Relaxed structures from a DFT study of As on N's site next to interstitial Li in GaN (P63mc)

They can include metastable forms and reference structures, such as a clean host or a free molecule. Learned potentials proposed many of the starting structures, and made any amorphous part.

A periodic cell (AsGa150LiN149, charge +1), relaxed in DD-r2SCAN (18.4% exact exchange):
301
Lattice="15.8551 0 0 -7.9275 13.7309 0 0 0 15.4707" pbc="T T T"
N 3.181 1.835 1.94
N 6.339 1.83 1.94
N 12.684 1.843 1.947
N 0.02 1.851 1.938
N 9.487 1.857 1.935
N 7.937 4.542 1.935
N -1.587 4.577 1.942
N 1.578 4.55 1.937
N 4.755 4.571 1.944
N 11.098 4.577 1.942
N 6.393 7.202 1.923
N -3.172 7.323 1.942
N -0.015 7.315 1.946
N 3.119 7.25 1.945
N 9.523 7.318 1.947
N -4.729 10.078 1.938
N -1.613 10.077 1.937
N 1.496 10.061 1.945
As 4.764 10.074 1.931
N -6.295 12.843 1.924
N -3.163 12.823 1.94
N -0.006 12.818 1.944
N 3.091 12.921 1.923
N 8.012 10.07 1.956
N 6.384 12.89 1.956
Ga 8.01 11.948 2.511
Ga 1.601 0.939 2.574
Ga 4.76 0.918 2.575
Ga 7.92 0.918 2.573
Ga 11.061 0.995 2.58
Ga 14.299 0.981 2.583
Ga -0.003 3.667 2.578
Ga 3.172 3.66 2.575
Ga 6.34 3.655 2.573
Ga 9.515 3.664 2.58
Ga 12.684 3.675 2.577
Ga 7.977 6.336 2.58
Ga -1.596 6.402 2.578
Ga 1.544 6.355 2.58
Ga 4.743 6.395 2.579
Ga 11.11 6.402 2.577
Ga 6.596 8.929 2.623
Ga -3.168 9.15 2.578
Ga -0.067 9.145 2.58
Ga 9.584 9.147 2.583
Ga -4.729 11.903 2.574
Ga -1.587 11.903 2.575
Ga 1.567 11.896 2.579
Ga 4.689 12.233 2.623
Ga 2.925 9.013 2.685
Li 6.297 10.959 3.765
N 1.58 0.912 4.519
N 4.755 0.915 4.52
N 7.928 0.917 4.519
N 11.099 0.922 4.526
N 14.274 0.948 4.531
N -0.003 3.666 4.522
N 3.169 3.66 4.522
N 6.343 3.662 4.519
N 9.514 3.663 4.524
N 12.682 3.669 4.522
N -1.591 6.405 4.523
N 1.57 6.392 4.527
N 4.756 6.417 4.528
N 7.933 6.405 4.526
N 11.103 6.404 4.522
N -3.17 9.15 4.522
N -0.022 9.149 4.527
N 9.543 9.142 4.531
N -4.763 11.898 4.519
N -1.588 11.9 4.522
N 1.593 11.896 4.528
N 7.892 11.88 4.506
N 3.095 9.111 4.607
N 6.389 9.167 4.58
N 4.79 11.935 4.58
Ga -6.344 12.815 5.149
Ga 0.011 1.85 5.167
Ga 3.173 1.829 5.157
Ga 6.34 1.83 5.155
Ga 9.506 1.835 5.163
Ga 12.677 1.85 5.165
Ga -1.588 4.579 5.161
Ga 1.581 4.567 5.163
Ga 4.757 4.571 5.154
Ga 7.927 4.569 5.163
Ga 11.098 4.577 5.16
Ga -3.17 7.321 5.161
Ga -0.01 7.318 5.162
Ga 3.15 7.276 5.198
Ga 6.348 7.303 5.187
Ga 9.526 7.308 5.165
Ga 4.675 10.023 5.201
Ga 8.013 10.044 5.24
Ga -4.735 10.07 5.167
Ga -1.597 10.072 5.163
Ga 1.534 10.075 5.198
Ga -3.172 12.819 5.157
Ga -0.005 12.82 5.154
Ga 3.156 12.832 5.187
Ga 6.362 12.903 5.24
N 0.003 1.833 7.106
N 3.17 1.829 7.099
N 6.341 1.83 7.098
N 9.51 1.832 7.102
N 12.683 1.834 7.105
N -1.586 4.576 7.103
N 1.584 4.572 7.104
N 4.756 4.572 7.097
N 7.927 4.575 7.102
N 11.097 4.577 7.102
N -3.172 7.324 7.103
N -0.004 7.321 7.104
N 3.167 7.308 7.128
N 6.343 7.319 7.116
N 9.515 7.322 7.105
N -4.753 10.071 7.106
N -1.591 10.072 7.104
N 1.57 10.074 7.128
N 4.747 10.064 7.117
N 7.943 10.072 7.146
N -6.344 12.815 7.09
N -3.174 12.816 7.099
N -0.004 12.818 7.097
N 3.167 12.819 7.116
N 6.351 12.828 7.146
Ga 1.588 0.916 7.737
Ga 4.757 0.916 7.734
Ga 7.924 0.917 7.736
Ga 11.096 0.926 7.741
Ga -0.001 3.664 7.742
Ga 3.171 3.659 7.736
Ga 6.341 3.658 7.736
Ga 9.513 3.662 7.738
Ga 12.683 3.667 7.74
Ga -1.589 6.406 7.739
Ga 1.573 6.398 7.745
Ga 4.756 6.394 7.744
Ga 7.935 6.401 7.741
Ga 11.102 6.405 7.74
Ga -0.016 9.149 7.745
Ga 3.152 9.144 7.75
Ga 6.343 9.149 7.746
Ga -3.169 9.152 7.742
Ga -4.755 11.902 7.737
Ga -1.588 11.902 7.736
Ga 1.573 11.907 7.744
Ga 4.752 11.904 7.746
Ga 14.271 0.94 7.758
Ga 9.534 9.144 7.758
Ga 7.942 11.909 7.76
N 1.586 0.915 9.68
N 4.756 0.916 9.677
N 7.926 0.916 9.678
N 11.098 0.923 9.678
N 14.27 0.926 9.688
N -0.001 3.662 9.682
N 3.17 3.661 9.678
N 6.341 3.66 9.678
N 9.513 3.662 9.679
N 12.683 3.664 9.681
N -1.588 6.407 9.681
N 1.576 6.402 9.681
N 4.757 6.399 9.677
N 7.934 6.404 9.678
N 11.1 6.407 9.681
N -0.01 9.15 9.681
N 9.522 9.149 9.688
N -3.172 9.153 9.682
N 3.165 9.151 9.686
N 6.344 9.153 9.684
N -4.757 11.902 9.68
N -1.587 11.901 9.678
N 1.578 11.905 9.677
N 4.757 11.903 9.684
N 7.936 11.905 9.687
Ga 0.004 1.835 10.318
Ga 3.173 1.831 10.312
Ga 6.341 1.831 10.313
Ga 9.509 1.833 10.312
Ga 12.681 1.837 10.318
Ga -1.587 4.578 10.316
Ga 1.585 4.574 10.316
Ga 4.756 4.571 10.316
Ga 7.927 4.573 10.312
Ga 11.098 4.577 10.315
Ga -3.171 7.322 10.316
Ga -0.005 7.321 10.317
Ga 3.167 7.309 10.299
Ga 6.344 7.31 10.3
Ga 9.517 7.318 10.318
Ga -4.751 10.071 10.318
Ga -1.589 10.071 10.316
Ga 1.571 10.074 10.299
Ga 4.754 10.068 10.307
Ga 7.939 10.072 10.303
Ga -6.335 12.82 10.323
Ga -3.17 12.818 10.312
Ga -0.006 12.819 10.316
Ga 3.16 12.824 10.3
Ga 6.35 12.825 10.303
N 3.167 7.303 12.234
N 6.345 7.302 12.235
N 1.566 10.077 12.234
N 7.947 10.078 12.239
N 3.154 12.829 12.235
N 6.359 12.829 12.239
N 0.003 1.835 12.259
N 3.173 1.832 12.255
N 6.341 1.831 12.256
N 9.508 1.834 12.254
N 12.684 1.834 12.259
N -1.586 4.578 12.258
N 1.585 4.574 12.258
N 4.756 4.574 12.258
N 7.928 4.572 12.254
N 11.099 4.578 12.257
N -3.171 7.323 12.258
N -0.002 7.322 12.258
N 9.515 7.323 12.259
N -4.752 10.071 12.259
N -1.589 10.071 12.258
N 4.757 10.07 12.256
N -6.338 12.818 12.266
N -3.17 12.818 12.255
N -0.003 12.818 12.258
Ga 3.137 9.135 12.822
Ga 6.375 9.134 12.82
Ga 4.755 11.94 12.82
Ga 1.589 0.922 12.888
Ga 4.757 0.916 12.888
Ga 7.926 0.917 12.89
Ga 11.094 0.925 12.883
Ga 14.272 0.924 12.888
Ga -0.001 3.665 12.89
Ga 3.171 3.661 12.89
Ga 6.342 3.66 12.89
Ga 9.514 3.663 12.886
Ga 12.684 3.665 12.891
Ga -1.587 6.407 12.891
Ga 1.58 6.402 12.888
Ga 4.754 6.405 12.883
Ga 7.933 6.4 12.883
Ga 11.101 6.407 12.891
Ga -3.169 9.152 12.89
Ga -0.008 9.153 12.888
Ga 9.522 9.153 12.888
Ga -4.75 11.901 12.888
Ga -1.586 11.901 12.89
Ga 1.581 11.9 12.883
Ga 7.93 11.902 12.889
N 3.127 9.129 14.749
N 6.391 9.124 14.748
N 4.755 11.958 14.748
N 1.588 0.923 14.832
N 4.757 0.916 14.833
N 7.927 0.915 14.835
N 11.095 0.93 14.827
N 14.272 0.925 14.835
N -0.002 3.664 14.832
N 3.172 3.664 14.834
N 6.341 3.662 14.835
N 9.516 3.664 14.829
N 12.684 3.665 14.836
N -1.588 6.407 14.835
N 1.579 6.403 14.832
N 4.752 6.412 14.834
N 7.938 6.399 14.827
N 11.101 6.407 14.836
N -3.17 9.151 14.832
N -0.008 9.151 14.832
N 9.522 9.152 14.835
N -4.749 11.9 14.832
N -1.584 11.901 14.834
N 1.587 11.895 14.834
N 7.926 11.9 14.848
Ga 4.759 10.071 15.133
Ga 6.351 7.31 15.438
Ga -6.327 12.825 15.444
Ga 3.163 12.83 15.438
Ga 0.004 1.839 15.462
Ga 3.176 1.835 15.466
Ga 6.341 1.831 15.466
Ga 9.508 1.838 15.46
Ga 12.683 1.838 15.465
Ga -1.586 4.579 15.466
Ga 1.584 4.574 15.463
Ga 4.756 4.578 15.468
Ga 7.93 4.57 15.46
Ga 11.098 4.577 15.465
Ga -3.17 7.323 15.466
Ga -0.004 7.321 15.466
Ga 3.16 7.325 15.462
Ga 9.518 7.32 15.465
Ga -4.748 10.07 15.462
Ga -1.589 10.07 15.463
Ga 1.581 10.06 15.462
Ga 7.933 10.06 15.456
Ga -3.165 12.819 15.466
Ga 0 12.815 15.468
Ga 6.336 12.826 15.456

A periodic cell (AsGa150LiN149, charge +2, net moment 1 μB), relaxed in r2SCAN:
301
Lattice="15.919 0 0 -7.9595 13.7863 0 0 0 15.5531" pbc="T T T"
N 3.191 1.841 1.948
N 6.362 1.836 1.949
N 0.017 1.852 1.947
N 9.524 1.866 1.943
N 1.588 4.571 1.944
N 7.969 4.559 1.943
N 6.419 7.224 1.933
N 3.146 7.292 1.949
N -4.756 10.118 1.947
N -1.615 10.119 1.944
N 1.52 10.108 1.949
As 4.788 10.118 1.926
N -6.324 12.893 1.933
N -3.179 12.873 1.948
N 3.098 12.977 1.933
N 12.735 1.85 1.956
N -1.59 4.597 1.951
N 4.773 4.586 1.952
N 11.144 4.596 1.951
N -0.008 7.348 1.953
N 9.561 7.347 1.956
N -3.182 7.354 1.951
N 8.022 10.109 1.966
N -0.01 12.871 1.952
N 6.398 12.922 1.966
Ga 8.044 11.998 2.533
Ga 1.607 0.941 2.591
Ga 4.778 0.921 2.59
Ga 7.95 0.925 2.589
Ga 11.102 1.006 2.598
Ga 14.348 0.982 2.601
Ga -0.006 3.68 2.594
Ga 3.187 3.669 2.592
Ga 6.368 3.666 2.589
Ga 9.554 3.679 2.595
Ga 12.735 3.691 2.593
Ga -1.603 6.428 2.594
Ga 1.546 6.377 2.598
Ga 4.771 6.407 2.599
Ga 8.014 6.355 2.598
Ga 11.156 6.427 2.593
Ga -3.184 9.185 2.594
Ga -0.072 9.18 2.598
Ga 9.616 9.179 2.601
Ga -4.75 11.951 2.591
Ga -1.597 11.955 2.592
Ga 1.566 11.958 2.599
Ga 6.618 8.944 2.657
Ga 2.904 9.03 2.712
Ga 4.687 12.29 2.657
Li 6.328 11.007 3.797
N 1.586 0.916 4.542
N 4.774 0.919 4.543
N 7.96 0.922 4.542
N 11.144 0.928 4.55
N -0.001 3.682 4.544
N 3.183 3.675 4.544
N 6.37 3.677 4.542
N 9.555 3.679 4.547
N 12.736 3.685 4.545
N -1.593 6.433 4.544
N 1.582 6.422 4.547
N 7.967 6.431 4.55
N 11.15 6.431 4.545
N -3.18 9.188 4.544
N -0.015 9.188 4.547
N -4.782 11.946 4.542
N -1.594 11.949 4.544
N 7.924 11.928 4.532
N 14.331 0.952 4.554
N 4.779 6.442 4.551
N 3.117 9.153 4.616
N 6.414 9.202 4.608
N 9.581 9.179 4.554
N 1.6 11.948 4.551
N 4.808 11.984 4.608
Ga 3.187 1.835 5.187
Ga 6.366 1.838 5.185
Ga 9.543 1.845 5.194
Ga 0.013 1.858 5.197
Ga 12.729 1.86 5.197
Ga -1.592 4.599 5.191
Ga 1.591 4.584 5.193
Ga 4.779 4.585 5.186
Ga 7.961 4.586 5.194
Ga 11.144 4.597 5.191
Ga -0.008 7.348 5.194
Ga 3.171 7.3 5.229
Ga 6.378 7.327 5.224
Ga 9.567 7.337 5.197
Ga -3.182 7.351 5.191
Ga -4.753 10.112 5.197
Ga -1.603 10.116 5.193
Ga 1.54 10.126 5.229
Ga 4.702 10.068 5.244
Ga -6.368 12.868 5.182
Ga -3.186 12.872 5.187
Ga -0.008 12.876 5.186
Ga 3.167 12.89 5.224
Ga 8.051 10.085 5.276
Ga 6.391 12.96 5.276
N 0.003 1.841 7.143
N 3.183 1.837 7.136
N 6.366 1.838 7.135
N 9.549 1.84 7.14
N 12.735 1.842 7.143
N -1.591 4.596 7.14
N 1.592 4.592 7.139
N 4.776 4.591 7.134
N 7.959 4.593 7.14
N 11.143 4.596 7.14
N -3.184 7.354 7.14
N -0.002 7.352 7.139
N 9.554 7.352 7.143
N -4.772 10.112 7.143
N -1.595 10.112 7.139
N -6.37 12.866 7.13
N -3.186 12.868 7.136
N -0.004 12.87 7.134
N 3.181 7.342 7.162
N 6.369 7.348 7.157
N 1.58 10.114 7.162
N 4.767 10.105 7.16
N 7.975 10.112 7.186
N 3.18 12.872 7.157
N 6.377 12.88 7.186
Ga 1.595 0.921 7.781
Ga 4.776 0.92 7.778
Ga 7.955 0.922 7.779
Ga 11.14 0.933 7.787
Ga 14.328 0.945 7.804
Ga -0.001 3.68 7.785
Ga 3.184 3.673 7.78
Ga 6.367 3.672 7.779
Ga 9.552 3.677 7.782
Ga 12.734 3.683 7.784
Ga -1.595 6.432 7.782
Ga 1.579 6.423 7.788
Ga 4.777 6.418 7.789
Ga 7.969 6.425 7.787
Ga 11.148 6.43 7.784
Ga -3.182 9.189 7.785
Ga -0.016 9.186 7.788
Ga 3.165 9.181 7.799
Ga 6.371 9.184 7.794
Ga 9.574 9.18 7.804
Ga -4.774 11.951 7.781
Ga -1.595 11.951 7.78
Ga 1.579 11.957 7.789
Ga 4.771 11.956 7.794
Ga 7.975 11.958 7.806
N 1.592 0.918 9.731
N 4.775 0.919 9.728
N 7.958 0.92 9.729
N 11.143 0.928 9.731
N 14.327 0.93 9.741
N -0.001 3.677 9.733
N 3.183 3.675 9.729
N 6.367 3.675 9.729
N 9.552 3.678 9.73
N 12.735 3.679 9.732
N -1.594 6.433 9.731
N 1.583 6.428 9.731
N 4.776 6.425 9.729
N 7.966 6.43 9.731
N 11.145 6.433 9.732
N -3.184 9.19 9.733
N -0.01 9.187 9.731
N 3.177 9.188 9.741
N 6.369 9.19 9.739
N 9.56 9.186 9.741
N -4.777 11.949 9.731
N -1.594 11.949 9.729
N 1.584 11.953 9.729
N 4.775 11.951 9.739
N 7.967 11.953 9.741
Ga 0.004 1.843 10.375
Ga 3.186 1.838 10.368
Ga 6.366 1.838 10.369
Ga 9.547 1.842 10.369
Ga 12.733 1.846 10.375
Ga -1.593 4.596 10.371
Ga 1.591 4.591 10.371
Ga 4.776 4.587 10.371
Ga 7.96 4.59 10.369
Ga 11.143 4.596 10.371
Ga 3.18 7.336 10.355
Ga 6.37 7.338 10.356
Ga 9.556 7.347 10.375
Ga -3.184 7.352 10.371
Ga -0.005 7.35 10.372
Ga -4.77 10.112 10.375
Ga -1.597 10.113 10.371
Ga 1.575 10.116 10.355
Ga 4.773 10.109 10.364
Ga 7.972 10.113 10.361
Ga -6.361 12.872 10.379
Ga -3.184 12.87 10.368
Ga -0.007 12.872 10.371
Ga 3.172 12.877 10.356
Ga 6.376 12.877 10.361
N 0.002 1.841 12.325
N 3.185 1.838 12.319
N 6.366 1.838 12.32
N 9.546 1.841 12.319
N 12.735 1.841 12.324
N -1.593 4.596 12.323
N 1.591 4.591 12.322
N 4.775 4.591 12.322
N 7.959 4.59 12.319
N 11.144 4.596 12.322
N 3.179 7.329 12.299
N 6.37 7.33 12.302
N -3.184 7.352 12.323
N -0.003 7.352 12.323
N 9.553 7.352 12.324
N -4.773 10.111 12.325
N -1.597 10.112 12.322
N 1.569 10.118 12.299
N 4.774 10.109 12.325
N 7.977 10.118 12.308
N -6.366 12.869 12.331
N -3.184 12.869 12.319
N -0.005 12.87 12.322
N 3.165 12.881 12.302
N 6.383 12.88 12.308
Ga 4.773 6.427 12.949
Ga 3.144 9.168 12.881
Ga 6.4 9.168 12.887
Ga 1.584 11.95 12.949
Ga 4.771 11.989 12.887
Ga 1.595 0.925 12.956
Ga 4.776 0.92 12.957
Ga 7.956 0.921 12.958
Ga 11.137 0.931 12.952
Ga 14.328 0.929 12.957
Ga -0.002 3.678 12.958
Ga 3.184 3.674 12.957
Ga 6.368 3.673 12.958
Ga 9.552 3.677 12.955
Ga 12.734 3.68 12.96
Ga -1.595 6.432 12.959
Ga 1.584 6.425 12.954
Ga 7.967 6.423 12.952
Ga 11.146 6.432 12.96
Ga -3.184 9.189 12.958
Ga -0.011 9.189 12.954
Ga 9.56 9.188 12.957
Ga -4.77 11.949 12.956
Ga 7.961 11.95 12.957
Ga -1.595 11.95 12.957
N 3.132 9.162 14.821
N 6.412 9.16 14.832
N 4.77 12.003 14.832
N 1.593 0.925 14.91
N 4.775 0.919 14.91
N 7.959 0.919 14.912
N 11.14 0.934 14.905
N 14.327 0.926 14.915
N -0.003 3.677 14.911
N 3.184 3.677 14.911
N 6.367 3.676 14.912
N 9.555 3.679 14.906
N 12.736 3.68 14.914
N -1.594 6.433 14.913
N 1.584 6.427 14.91
N 4.771 6.436 14.912
N 7.97 6.424 14.905
N 11.146 6.433 14.914
N -3.185 9.189 14.911
N -0.01 9.188 14.91
N 9.557 9.189 14.915
N -4.77 11.947 14.91
N -1.592 11.949 14.911
N 1.591 11.944 14.912
N 7.956 11.947 14.927
Ga 4.767 10.106 15.19
Ga 0.004 1.843 15.543
Ga 3.189 1.84 15.547
Ga 6.366 1.838 15.548
Ga 9.544 1.847 15.543
Ga 12.733 1.846 15.547
Ga -1.592 4.597 15.548
Ga 1.591 4.588 15.541
Ga 4.775 4.591 15.548
Ga 7.963 4.586 15.543
Ga 11.143 4.596 15.548
Ga 3.174 7.349 15.53
Ga 6.378 7.333 15.52
Ga 9.557 7.348 15.547
Ga -3.183 7.353 15.548
Ga -0.006 7.35 15.545
Ga -4.77 10.111 15.543
Ga -1.599 10.113 15.541
Ga 1.583 10.104 15.53
Ga 7.964 10.101 15.535
Ga -6.353 12.876 15.525
Ga -3.18 12.871 15.547
Ga -0.004 12.87 15.548
Ga 3.172 12.886 15.52
Ga 6.361 12.876 15.535

A periodic cell (AsGa150LiN149, charge +1), relaxed in r2SCAN:
301
Lattice="15.919 0 0 -7.9595 13.7863 0 0 0 15.5531" pbc="T T T"
N 3.193 1.843 1.949
N 6.364 1.837 1.95
N 0.02 1.859 1.947
N 9.525 1.865 1.944
N 1.583 4.568 1.946
N 7.968 4.561 1.944
N 6.418 7.23 1.932
N -4.749 10.118 1.947
N -1.62 10.117 1.946
As 4.782 10.115 1.942
N -6.321 12.895 1.933
N -3.176 12.875 1.949
N 3.102 12.974 1.932
N 12.735 1.851 1.956
N -1.594 4.596 1.952
N 4.774 4.589 1.953
N 11.142 4.596 1.951
N -0.016 7.345 1.955
N 3.131 7.279 1.954
N 9.561 7.347 1.956
N -3.185 7.353 1.952
N 1.501 10.102 1.954
N 8.045 10.11 1.964
N -0.007 12.87 1.953
N 6.41 12.943 1.964
Ga 8.042 11.997 2.525
Ga 1.606 0.943 2.589
Ga 4.778 0.922 2.59
Ga 7.952 0.922 2.588
Ga 11.105 0.999 2.595
Ga 14.355 0.985 2.598
Ga -0.004 3.682 2.592
Ga 3.184 3.674 2.59
Ga 6.365 3.67 2.588
Ga 9.553 3.678 2.594
Ga 12.735 3.69 2.592
Ga -1.603 6.428 2.593
Ga 1.55 6.381 2.594
Ga 4.761 6.421 2.594
Ga 8.009 6.362 2.595
Ga 11.154 6.428 2.592
Ga 6.621 8.965 2.636
Ga -3.182 9.187 2.593
Ga -0.068 9.182 2.594
Ga 9.622 9.184 2.598
Ga 1.573 11.944 2.595
Ga -4.748 11.95 2.589
Ga -1.594 11.951 2.59
Ga 4.706 12.282 2.636
Ga 2.938 9.05 2.699
Li 6.321 11.003 3.789
N 1.586 0.916 4.542
N 4.774 0.919 4.543
N 7.959 0.921 4.542
N 11.142 0.927 4.549
N -0.004 3.681 4.545
N 3.181 3.675 4.545
N 6.368 3.677 4.542
N 9.552 3.678 4.547
N 12.733 3.684 4.545
N -1.598 6.431 4.546
N 1.575 6.418 4.55
N 7.965 6.431 4.549
N 11.147 6.429 4.545
N -3.183 9.187 4.546
N -0.023 9.186 4.55
N -4.782 11.946 4.542
N -1.595 11.948 4.545
N 7.924 11.929 4.529
N 14.331 0.953 4.554
N 4.775 6.443 4.551
N 3.105 9.147 4.63
N 6.415 9.202 4.604
N 9.582 9.179 4.554
N 1.599 11.944 4.551
N 4.808 11.985 4.604
Ga 3.185 1.836 5.185
Ga 6.365 1.838 5.184
Ga 9.543 1.843 5.191
Ga 0.011 1.858 5.195
Ga 12.727 1.858 5.194
Ga -1.595 4.598 5.189
Ga 1.587 4.586 5.192
Ga 4.776 4.59 5.183
Ga 7.959 4.587 5.192
Ga 11.142 4.596 5.189
Ga -0.011 7.347 5.191
Ga 3.161 7.305 5.226
Ga 6.373 7.333 5.215
Ga 9.564 7.338 5.194
Ga -3.184 7.351 5.189
Ga -4.754 10.111 5.196
Ga -1.604 10.112 5.192
Ga 1.539 10.116 5.226
Ga 4.692 10.062 5.23
Ga -6.37 12.867 5.178
Ga -3.185 12.871 5.185
Ga -0.006 12.872 5.183
Ga 3.168 12.884 5.215
Ga 8.046 10.083 5.269
Ga 6.387 12.957 5.269
N 0.002 1.841 7.143
N 3.182 1.837 7.136
N 6.365 1.838 7.135
N 9.548 1.839 7.139
N 12.734 1.842 7.142
N -1.593 4.595 7.14
N 1.59 4.59 7.141
N 4.775 4.591 7.134
N 7.958 4.593 7.14
N 11.141 4.595 7.139
N -3.186 7.353 7.14
N -0.004 7.351 7.141
N 9.553 7.351 7.142
N -4.773 10.112 7.143
N -1.598 10.112 7.141
N -6.37 12.867 7.128
N -3.187 12.868 7.136
N -0.005 12.87 7.134
N 3.179 7.338 7.165
N 6.368 7.348 7.153
N 1.576 10.114 7.165
N 4.765 10.105 7.154
N 7.974 10.113 7.183
N 3.179 12.871 7.153
N 6.376 12.88 7.183
Ga 1.594 0.92 7.78
Ga 4.775 0.92 7.777
Ga 7.955 0.921 7.778
Ga 11.14 0.93 7.783
Ga 14.327 0.944 7.8
Ga -0.002 3.679 7.784
Ga 3.183 3.674 7.779
Ga 6.366 3.673 7.778
Ga 9.55 3.677 7.78
Ga 12.733 3.682 7.782
Ga -1.596 6.432 7.781
Ga 1.578 6.424 7.787
Ga 4.774 6.42 7.786
Ga 7.966 6.427 7.784
Ga 11.146 6.431 7.782
Ga -3.183 9.189 7.784
Ga -0.016 9.186 7.787
Ga 3.164 9.18 7.792
Ga 6.368 9.185 7.788
Ga 9.572 9.18 7.8
Ga -4.775 11.951 7.78
Ga -1.596 11.95 7.778
Ga 1.578 11.955 7.786
Ga 4.77 11.953 7.788
Ga 7.974 11.957 7.802
N 1.592 0.919 9.73
N 4.775 0.92 9.728
N 7.957 0.92 9.728
N 11.142 0.927 9.729
N 14.327 0.93 9.739
N -0.002 3.677 9.733
N 3.182 3.676 9.729
N 6.366 3.675 9.728
N 9.551 3.677 9.73
N 12.734 3.679 9.732
N -1.595 6.433 9.731
N 1.582 6.428 9.732
N 4.775 6.425 9.728
N 7.965 6.43 9.729
N 11.144 6.433 9.731
N -3.185 9.19 9.733
N -0.01 9.187 9.732
N 3.177 9.188 9.737
N 6.369 9.19 9.734
N 9.56 9.186 9.739
N -4.777 11.95 9.73
N -1.594 11.949 9.729
N 1.584 11.953 9.728
N 4.775 11.952 9.734
N 7.967 11.954 9.737
Ga 0.003 1.843 10.374
Ga 3.185 1.839 10.368
Ga 6.366 1.838 10.369
Ga 9.547 1.841 10.368
Ga 12.732 1.845 10.374
Ga -1.594 4.597 10.372
Ga 1.59 4.592 10.372
Ga 4.775 4.589 10.372
Ga 7.958 4.591 10.368
Ga 11.142 4.596 10.37
Ga 3.179 7.339 10.355
Ga 6.368 7.34 10.355
Ga 9.555 7.348 10.374
Ga -3.185 7.352 10.372
Ga -0.006 7.35 10.373
Ga -4.771 10.112 10.374
Ga -1.596 10.112 10.372
Ga 1.577 10.114 10.355
Ga 4.773 10.109 10.362
Ga 7.97 10.113 10.359
Ga -6.362 12.872 10.379
Ga -3.184 12.869 10.368
Ga -0.006 12.871 10.372
Ga 3.172 12.876 10.355
Ga 6.375 12.877 10.358
N 0.003 1.842 12.323
N 3.185 1.839 12.32
N 6.366 1.838 12.32
N 9.546 1.841 12.318
N 12.735 1.841 12.323
N -1.593 4.596 12.322
N 1.591 4.592 12.322
N 4.775 4.593 12.323
N 7.959 4.591 12.318
N 11.143 4.596 12.321
N 3.179 7.333 12.299
N 6.37 7.332 12.299
N -3.185 7.352 12.322
N -0.003 7.352 12.323
N 9.553 7.352 12.323
N -4.772 10.112 12.323
N -1.596 10.112 12.322
N 1.571 10.118 12.299
N 4.775 10.111 12.319
N 7.979 10.119 12.303
N -6.365 12.87 12.33
N -3.183 12.869 12.319
N -0.004 12.87 12.323
N 3.166 12.881 12.299
N 6.384 12.881 12.303
Ga 3.149 9.172 12.891
Ga 6.4 9.171 12.889
Ga 4.774 11.988 12.889
Ga 1.594 0.925 12.958
Ga 4.776 0.92 12.958
Ga 7.957 0.921 12.959
Ga 11.138 0.929 12.952
Ga 14.329 0.928 12.957
Ga -0.002 3.679 12.959
Ga 3.183 3.676 12.96
Ga 6.367 3.675 12.959
Ga 9.551 3.677 12.956
Ga 12.734 3.68 12.961
Ga -1.594 6.433 12.961
Ga 1.586 6.428 12.958
Ga 4.772 6.431 12.952
Ga 7.965 6.426 12.953
Ga 11.145 6.433 12.961
Ga -3.183 9.189 12.959
Ga -0.008 9.19 12.958
Ga 9.559 9.19 12.957
Ga -4.77 11.949 12.958
Ga -1.593 11.949 12.96
Ga 1.587 11.948 12.952
Ga 7.961 11.95 12.957
N 3.139 9.166 14.827
N 6.416 9.161 14.825
N 4.773 12.007 14.825
N 1.594 0.926 14.91
N 4.776 0.92 14.911
N 7.958 0.918 14.913
N 11.14 0.934 14.904
N 14.329 0.929 14.912
N -0.003 3.679 14.91
N 3.184 3.678 14.912
N 6.366 3.677 14.913
N 9.553 3.678 14.907
N 12.735 3.68 14.914
N -1.595 6.433 14.913
N 1.585 6.429 14.91
N 4.77 6.438 14.912
N 7.969 6.425 14.905
N 11.145 6.433 14.913
N -3.184 9.188 14.91
N -0.008 9.188 14.91
N 9.56 9.189 14.912
N -4.769 11.948 14.91
N -1.591 11.949 14.912
N 1.592 11.943 14.912
N 7.957 11.948 14.925
Ga 4.777 10.112 15.219
Ga 0.003 1.846 15.545
Ga 3.188 1.842 15.549
Ga 6.366 1.838 15.55
Ga 9.545 1.845 15.544
Ga 12.733 1.845 15.548
Ga -1.593 4.597 15.55
Ga 1.589 4.593 15.546
Ga 7.962 4.588 15.544
Ga 11.142 4.596 15.549
Ga 6.375 7.34 15.521
Ga 9.556 7.349 15.548
Ga -3.184 7.353 15.55
Ga -0.005 7.351 15.55
Ga 3.172 7.354 15.545
Ga -4.768 10.11 15.545
Ga -1.596 10.111 15.546
Ga 1.587 10.101 15.545
Ga 7.965 10.1 15.539
Ga -6.353 12.876 15.527
Ga -3.179 12.871 15.549
Ga 3.176 12.882 15.521
Ga 6.361 12.878 15.538
Ga 4.774 4.596 15.551
Ga -0.001 12.867 15.551
